First-principles data

[RPBE//r2SCAN+rVV10] adsorbate-free wurtzite ZnO(10-10), ligand transfer O* + GeF4 → O-GeF3* + F*, which hands F to a top Zn atom (originally bonded to 3 O), surface area of 1.34 nm² per cell (remark: not checked against measurements; a higher saddle may lie on the way; the saddle covers only a later part of the step; the saddle covers only part of the step): reverse barrier = 0.34 eV
[rev-vdW-DF2//r2SCAN+rVV10] α-cristobalite SiO2(101) with 4.9 single silanols per nm², etch step (*O)2(*S)SiF + HF(g) + NH3(g) → (*O)(*S)SiF2 + *OH + NH3(g) (HF breaking the Si-O back bond, with NH3 as the proton's relay; S in place of one of the site's O neighbours), 1.63 nm² cell (remark: r2SCAN+rVV10 missed its lab check on barriers; a higher saddle may lie on the way; the product is barely a minimum; the saddle covers only a later part of the step; the saddle covers only part of the step): reverse barrier (from the adsorbed products) = 0.00 eV
[RPBE//r2SCAN+rVV10] germanium (100) surface in the 2×1 reconstruction with one chlorine atom at each end of every dimer, etch step (*Ge)2(*GeCl)GeCl + H2O(g) + H2O(g) → (*Ge)2(*GeCl)Ge(OH) + HCl(g) + H2O(g) (H2O replacing Cl, with a second H2O as the proton's relay), simulation cell of 1.28 nm² (remark: r2SCAN+rVV10 missed its lab check on barriers; a higher saddle may lie on the way; a lower path may exist; the saddle may be that of another motion): reverse barrier (from the adsorbed products) = 0.52 eV
[rev-vdW-DF2//r2SCAN+rVV10] non-crystalline Si3N4 with areal densities of 4.3 fluorine atoms/nm² and 4.3 NH groups/nm², etch step (*N)2(*NH)SiF + HF(g) → (*N)2SiF2···*NH2 (HF adding across the Si-N back bond (to *NH)), Si with F at 1.59 Å and N at 1.69, 1.80 and 1.84 Å in the initial state, 1.16 nm² per cell (remark: r2SCAN+rVV10 missed its lab check on barriers; its edge-sharing tetrahedra may be unusually reactive; one patch of a glass that a learned potential made; one site of one small amorphous model; other bonds change too; the surface is metastable, as it has a lower form): reverse barrier = 3.86 eV
[HISS] three-coordinated Si defect (2 × Si, 1 × O neighbors) near the interface of Si(001) with HfSiO4, 0.6 Å into the Si from interface 2, the lower (001) face of Si against HfSiO4, total charge 0, reaction: Si-Cl + H2O → Si-OH + HCl (remark: one path at one site in one model; more than one step, with one saddle converged; not checked against measurements): reverse barrier = 0.18 eV